Simulation summary

1. Cu3VS3Se [R3m, rhombohedral], sulfur-site chlorine, 1 in 12: PBEsol (remark: doubtful) computed widest gap near the Fermi level 0.702 eV
2. aluminium orthovanadate [F-43m, cubic], vanadium-site ruthenium, 1 in 4: DD-RSH-CAM (remark: doubtful) computed widest gap near the Fermi level 5.522 eV
3. CaGa4O7 [C2/c], Mo substituting for Ca, 1 in 4: DD-r2SCANH (remark: doubtful) computed widest gap near the Fermi level 2.679 eV
4. AgZnGaTe3 [Cm, monoclinic]: HSE06 computed widest gap near the Fermi level 0.964 eV, computed gap between filled and empty levels 0.964 eV
5. NaLa2TlTe4 [P2/m, monoclinic], thallium-site cadmium, 1 in 4: HSE06 (remark: doubtful: a hybrid seldom loses a moment, so this one has probably kept a false state from its start) computed widest gap near the Fermi level 1.160 eV, computed gap between filled and empty levels 0.000 eV, net spin moment of the cell 0.000 μB, largest spin moment on one atom 0.000 μB
6. GaAl2BP4 [P3m1, trigonal], neutral boron vacancy, 32-atom cell: PBEsol (remark: doubtful: the cell, or its vacuum, may be too small for this result) computed widest gap near the Fermi level 0.503 eV, computed gap between filled and empty levels 0.000 eV
7. MgZn2S3 [P6_3mc, hexagonal]: r2SCAN+rVV10 computed widest gap near the Fermi level 2.946 eV, computed gap between filled and empty levels 2.946 eV
8. YWN3 [Cmcm, orthorhombic]: HSE06 computed widest gap near the Fermi level 2.113 eV, computed gap between filled and empty levels 2.113 eV
9. Cs2MnF2Cl4 [I4/mmm, tetragonal]: HSE06 computed widest gap near the Fermi level 1.957 eV, computed gap between filled and empty levels 1.957 eV, largest spin moment on one atom 2.850 μB
10. spinel mercury thioindate: r2SCAN computed widest gap near the Fermi level 0.937 eV, computed gap between filled and empty levels 0.937 eV; vs experiment: band gap 2.0 eV (spinel, 300 K, direct, optical)
11. GeSi5 [Pmm2], B substituting for Si (site 3 of 7), 10% B: HSE06 computed widest gap near the Fermi level 0.561 eV, computed gap between filled and empty levels 0.000 eV
12. FrAuCl3 [I4/mmm, tetragonal]: PBEsol computed widest gap near the Fermi level 1.359 eV, computed gap between filled and empty levels 0.755 eV
13. monoclinic lanthanum orthotantalate [P2_1/c, monoclinic], lanthanum-site scandium, 1 in 4: HSE06 computed widest gap near the Fermi level 5.159 eV, computed gap between filled and empty levels 5.159 eV
14. ordered In0.5Al0.5P0.125As0.875 [R3m, rhombohedral], neutral indium vacancy (site 1 of 4), 48-atom cell: HISS (remark: doubtful) computed widest gap near the Fermi level 0.355 eV, net spin moment of the cell 0.500 μB, largest spin moment on one atom 0.452 μB
15. ordered Cd0.125Zn0.875O [P3m1, trigonal], cadmium-site gallium, 1 in 4: HLE16 (remark: doubtful) computed widest gap near the Fermi level 2.200 eV
16. Nb2WMo2S10, Fe substituting for Mo (site 2 of 2) in a sheet, 1 in 4: HSE06 computed widest gap near the Fermi level 0.757 eV, computed gap between filled and empty levels 0.080 eV